formula; symmetry; functional; onset of direct absorption at 1 per μm [eV]; calculated onset above band gap [eV]; onset of direct absorption at 10 per μm [eV]; direct absorption at 589 nm [per μm]; efficiency of an ideal solar cell 0.5 μm thick by direct absorption [%]
C₆H₁₆CoN₁₀O₈; P1̄; r²SCAN+rVV10 shifted to the HSE06 gap; 6.67; 1.75; 7.31; 0.00; 0.0
RbPbLaBr₆; P3̄1c; r²SCAN+rVV10 shifted to the HSE06 gap; 5.12; 0.02; 5.65; 0.00; 0.0
Pt₂HfO₆; P3̄1m; r²SCAN shifted to the HSE06 gap; 3.46; 0.17; 3.63; 0.00; 1.4
C₅H₄BrClCuN; P2₁/c; r²SCAN+rVV10 shifted to the HSE06 gap; 3.04; 0.29; 3.41; 0.00; 3.6
rhombohedral BN; -; r²SCAN+rVV10 shifted to the HSE06 gap; 6.11; 0.71; 6.11; 0.00; 0.0
K2LiBP2O8; P21/c; r²SCAN shifted to the HSE06 gap; 8.19; 0.84; 9.19; 0.00; 0.0
C₁₆H₁₂N₂S₄; P1̄; r²SCAN+rVV10 shifted to the HSE06 gap; 3.57; 0.07; 3.71; 0.00; 1.0
Na₅VO₄F₂; Amm2; r²SCAN shifted to the HSE06 gap; 5.61; 0.00; 5.80; 0.00; 0.0
CsThS₂F; P2₁/m; r²SCAN+rVV10 shifted to the HSE06 gap; 4.13; 0.24; 4.31; 0.00; 0.0
HgMn₃Cl₈; R3̄m; r²SCAN+U+rVV10 shifted to the HSE06 gap; 4.29; 1.03; 5.27; 0.00; 0.1
Rb₂Zn₂Se₂S; C2/m; r²SCAN+rVV10 shifted to the HSE06 gap; 2.96; 0.16; 3.87; 0.00; 5.3
CdNi2TeO6; R3; r²SCAN+U shifted to the HSE06 gap; 3.58; 0.68; 4.42; 0.00; 1.7
Sr₂CuO₂(CO₃); I4̄2m; r²SCAN shifted to the HSE06 gap; 3.54; 0.92; 3.61; 0.00; 0.8
Li₃MnSbO₆; C2; r²SCAN+U shifted to the HSE06 gap; 4.33; 0.12; 4.54; 0.00; 0.0
C₁₅H₂₀N₂O₂; C2; r²SCAN+rVV10 shifted to the HSE06 gap; 4.15; 0.02; 4.35; 0.00; 0.0
claudetite I (As₂O₃); -; r²SCAN+rVV10 shifted to the HSE06 gap; 5.28; 0.26; 5.41; 0.00; 0.0